formula, case, functional, remark, result
amorphous InGaZnO_x (In/Ga/Zn molar ratio 5/1/6), "O atom (bonded to 4 Zn; 3.25 Å from the defect) at an O vacancy with one H 2.6 Å away (charge -1; as H on metal; the missing O was bonded to 2 In and 2 Zn; the metals nearest to the vacant site are In at 1.6 Å, In at 1.9 Å, Zn at 2.6 Å, Zn at 2.7 Å and Zn at 2.9 Å)", r2SCAN meta-GGA, "such values missed their lab check; a learned potential made the glass; it may ionize in a larger cell; metals trap two of the electrons, and in HSE06 such forms are almost never as stable as charge +1", oxygen-17 quadrupolar coupling C_Q 2.04 MHz; electric-field-gradient (EFG) asymmetry η 0.89
rupture of the Si–N linkage of Si(NH2)2(OH)–NHSiH3 (a molecular model of silicon nitride) on reaction with the F⁻ ion in water, "4 additional explicit H₂O, etchant at 1 mol L⁻¹, associative reaction path", ωB97M-V/C-PCM//B3LYP-D4, "this method missed its lab check; in ωB97M-V/SMD it lies below a neighboring minimum, so is no barrier from that side", ΔG‡ for Si-N cleavage with H transfer via TS3 measured from the separated reactants at 25 °C 56.1 kJ/mol
SiH3Cl on Co/Si-terminated CoSi(100) with 4.3 preadsorbed PF3 per nm², cell cross-section 1.17 nm^2, rev-vdW-DF2, "a rough estimate, and no saddle; the path's top lies elsewhere", penetration energy of the molecule through the preadsorbed layer vs. gas phase 0.25 eV
isolated slab with 6 metal-atom layers built from bulk P42/nmc Hf0.5Zr0.5O2 in the (101) orientation, "hkl in the 3.6 × 3.6 × 5.2 Å setting, alternating-plane Hf/Zr ordering, unpassivated, 2 In-substituted Hf sites and 1 O vacancy per 45 Å² cell, dopants in the second cation layer", r²SCAN+rVV10, this method missed its lab check; the doped film is only metastable; the doped film is only metastable with the dopants in the middle; includes a rearrangement of a face with the dopants in the middle, "ΔE_seg(In) relative to the middle of the film, < 0 if favorable -0.442 eV per In"